Simulation summary

DD-RSH-CAM run on Mg3CdTe4 [P-43m, No. 215], Te-site Ge (GeTe), alloy with an ordered atomic arrangement finished: ZPL position for hole capture by a center of charge -1 = 1.80 eV, reorganisation energy λ for hole capture by a centre of charge -1 = 0.51 eV, mean phonon energy ħω for hole capture at q = -1 = 24 meV, Huang–Rhys factor S (lower bound, hole capture, q = -1) = 21.1, classical barrier for nonradiative hole capture in charge state -1 = 0.81 eV, peak photon energy emitted if hole capture by the -1 charge state is radiative = 1.29 eV
r²SCAN-D4/SMD//B3LYP-D4 run on aqueous-phase scission of the Si-C linkage by F⁻ in the Si(CH3)(OH)2-CH3 cluster representing a low-κ organosilicate dielectric, with 3 extra explicit water molecules and 1 M etchant, via an associative route (remark: this method missed its lab check) finished: Gibbs free energy of the reactant complex relative to the separated reactants at 25 °C = 15.1 kJ mol⁻¹, G_rel of the 1st TS (forming Si–F bond, 25 °C, zero at separated reactants) = 76.2 kJ mol⁻¹, relative Gibbs energy of the intermediate adduct (25 °C, separated reactants taken as zero) = 60.7 kJ mol⁻¹, Gibbs energy at 25 °C of the second transition state, where the Si–C bond is cleaved and hydrogen is transferred, referenced to infinitely separated reactants = 154.6 kJ mol⁻¹, ΔGPC relative to isolated reactants (T = 25 °C) = -70.9 kJ mol⁻¹
TASK on r²SCAN geometries run on SiGe (F-43m) with 6.25% of the Si atoms replaced by O (1.5×10²¹ cm⁻³), ordered alloy, periodic array of neutral dopants, at the undoped r2SCAN lattice, site symmetry mm2, no spin-orbit coupling (remark: not checked against measurements; the host is distorted throughout the cell; another form is close in energy, and other methods may prefer it) finished: shift of the lowest VBM sublevel (doped − undoped) = -0.392 eV, share of the valence-band-edge spectral weight in the lowest split level = 15 %, doping-induced shift of the second-lowest VBM-derived level = -0.328 eV, spectral weight w of the second-lowest-lying state split from the VB edge = 27 %, ΔEVB of the third-lowest split valence band edge level on doping = 0.034 eV, spectral weight of the third-lowest level into which the valence band edge splits = 28 %
LAK on r²SCAN geometries run on a-InGaZnO (In:Ga:Zn = 2:1:1), In atom (bonded to 6 O; 3.43 Å from the defect) at an O vacancy holding one H (charge +1; as H on metal; the missing O was bonded to 1 In and 2 Ga; nearest metals Ga at 1.7 Å, Ga at 2.2 Å, In at 2.3 Å, In at 3.0 Å and Zn at 3.4 Å) (remark: such values missed their lab check, which had only other elements; a learned potential made the glass) finished: quadrupole coupling constant C_Q of ¹¹⁵In = -172 MHz
r²SCAN run on Si vacancy near the interface in a HfO2/SiO2/Si(001) stack, 3.0 Å deep on the Si side of interface 1, upper Si(001)/SiO2, 4-fold Si-bonded site, Fermi level at the valence-band maximum of Si, relative to Si (remark: one site in one model; a nearby site is lower; a lower state of another sort isn't counted; not checked against measurements) finished: E_f (q = 0) = 4.09 eV, E_f (q = -1) = 4.44 eV
HSE06 run on a-In-Al-Zn-O (In:Al:Zn = 3:1:2) containing an H_i defect, site-averaged (4 sites), 2 In around each site (remark: a learned potential made the glass; probably too shallow; leaves out levels buried in the valence band) finished: filled Kohn-Sham defect level of H relative to the conduction band minimum (CBM) in the -1 charge state = -1.96 eV
r²SCAN run on a-InGaZnO (In:Ga:Zn = 5:1:3), O atom (neighbours Zn at 1.90 Å (which has 4 O), Zn at 2.01 Å (4 O), Zn at 2.03 Å (4 O), In at 2.29 Å (5 O); 3.36 Å from the defect) at an O vacancy (charge +2; the missing O was bonded to 2 In and 2 Zn; nearest metals In at 2.1 Å, Zn at 2.4 Å, In at 2.6 Å, Zn at 2.8 Å and Zn at 2.8 Å) (remark: not checked against measurements; a learned potential made the glass; includes a lasting rearrangement of the glass; without the cell's charged background, about 0.2 eV higher per unit of positive charge; with the core hole its sign may differ) finished: initial-state O 1s core-level shift (CLS) from the mean O binding energy in the defect-free film = -0.21 eV, ΔEB(O 1s, initial state) with respect to the same site in the defect-free cell = 0.35 eV
r²SCAN on HSE06 geometries run on cassiterite (SnO2), Nb–Al complex (NbSn–AlSn), charge +1, spin 1/2, about Cs symmetry, nucleus: Sn with 6 O at 2.03 to 2.25 Å, 2.25 Å from the atom with the most spin finished: local spin population from Voronoi analysis = -0.007 electrons
HSE06 (partly with r²SCAN force constants) + T-matrix and Boltzmann transport run on zinc-blende GaAs [F-43m], interstitial Cr, charge +1, 5 unpaired electrons, no free-carrier scattering, 1e20 defects/cm³ (remark: the same calculation in r2SCAN missed its lab check on dopants that give free carriers; the defect's scattering is probably a little low; leaves out scattering by the defect's spin or reorientation) finished: lattice thermal conductivity (T = 300 K, boundary mean free path Λb = 20 nm) = 5.76 W m-1 K-1, lattice thermal conductivity (T = 300 K, boundary mean free path Λb = 100 nm) = 11.3 W m-1 K-1, lattice thermal conductivity (T = 300 K, boundary mean free path Λb = 1000 nm) = 19.7 W m-1 K-1
harmonic transition-state theory on RPBE//rev-vdW-DF2 run on H transfer to the surface (SiH2Cl2* → SiHCl2* + H*) on the Si-terminated Mo3Si(110) slab with a preadsorbed Br layer of 7.4 atoms nm⁻², A = 1.35 nm² (remark: an adsorbed state may be short-lived; the saddle has no imaginary mode on a rigid slab; the layer rearranges into a higher form than its reference, and a lower one may exist) finished: log₁₀(k_−1/s⁻¹), reverse step, per site with θ = 1 for each reacting adsorbate, T = 300 °C = 10.9
rev-vdW-DF2//r²SCAN+rVV10 run on pristine InAs(110) surface, etch step (*As)2(*AsCl)InCl → the surface without it + InCl(g) (InCl leaving; once the site has reacted with 1 Cl2), cell area 1.57 nm² (remark: not checked against measurements; other bonds change too) finished: E_rxn to the isolated products = 1.78 eV, energy change on desorption of the gaseous product = 0.75 eV
rev-vdW-DF2 run on RuCl2(CO)3 adsorbed on Al-terminated RuAl(100) precovered with 3.7 Cl per nm², 1.07 nm² cell (remark: the search may have missed a lower arrangement of the layer) finished: closest Ru(ads)–Al(surf) contact = 2.71 Å, closest O(ads)–Al(surf) contact = 2.18 Å, closest Cl(ads)–Al(surf) contact = 2.32 Å, longest intra-adsorbate Ru-C bond length = 2.02 Å, longest intra-adsorbate C-O bond length = 1.18 Å, longest intra-adsorbate Ru-Cl bond length = 2.53 Å
PBE0-D3(BJ)/SMD//B3LYP-D4 run on aqueous Sc(OH)F(H2O)-NHSc(OH)2(H2O) + H3PO4 reaction (Sc–N cleavage, ScN cluster model), microsolvated by 3 extra waters, 1 mol/L etchant, metal binds the entering ligand first (remark: this method missed its lab check; includes the metal's uptake of water; the metal may hold too few waters; forms with a further bridge, which can be much lower, were left out) finished: Gibbs free energy of the reactant complex relative to the separated reactants at 25 °C = -110.7 kJ mol⁻¹, G_rel of the 1st TS (forming Sc–O bond, 25 °C, zero at separated reactants) = -92.9 kJ mol⁻¹, Gibbs free energy of the intermediate (bond intact, new non-water ligand on the metal) relative to the separated reactants at 25 °C = -137.3 kJ mol⁻¹, ΔG(TS2, Sc–N cleavage + H transfer) vs. separated reactants at 25 °C = -92.3 kJ mol⁻¹, ΔGPC relative to isolated reactants (T = 25 °C) = -202.4 kJ mol⁻¹
ωB97X-D3(BJ) run on transition state for the insertion reaction SiH2Cl2 + SiHCl → SiH2ClSiHCl2 in the gas phase, singlet pathway finished: r(Si–Cl) for the bond being broken = 2.23 Å, MBO(Si–Cl) for the breaking bond = 0.74, incipient Si–Si bond length = 2.50 Å, Mayer BO (Si-Si, forming) = 0.66, bond-forming Si···Cl distance = 2.32 Å, Mayer bond order of the forming Si-Cl bond = 0.64
binary-encounter-Bethe (BEB) theory on G0W0 levels//ωB97X-D3(BJ) run on gaseous TiCpBr, name: bromo(cyclopentadienyl)titanium (remark: not checked against measurements) finished: electron-impact ionisation rate coefficient for Maxwellian electrons at kT = 2 eV = 1e-15 m³/s, electron-impact ionisation rate coefficient for Maxwellian electrons at kT = 3 eV = 6.7e-15 m³/s, electron-impact ionisation rate coefficient for Maxwellian electrons at kT = 5 eV = 3.6e-14 m³/s, electron-impact ionisation rate coefficient for Maxwellian electrons at kT = 10 eV = 1.6e-13 m³/s
harmonic transition-state theory on optB88-vdW//rev-vdW-DF2 run on O3(a) → O2(a) + O(a) on Ir(111) precovered with 1.9 hexafluoroacetylacetonato ligands/nm², 1.61 nm² cell, hfac: hexafluoroacetylacetonate (remark: the same calculation in rev-vdW-DF2 missed its lab check on clean surfaces' barriers; no saddle, as the path falls straight to the products) finished: log₁₀(k_−1/s⁻¹), reverse step, per site with θ = 1 for each reacting adsorbate, T = 300 °C = -4.2, log10(sr) at 300 °C, with sr the reactive sticking coefficient without blocking by the layer = 0.0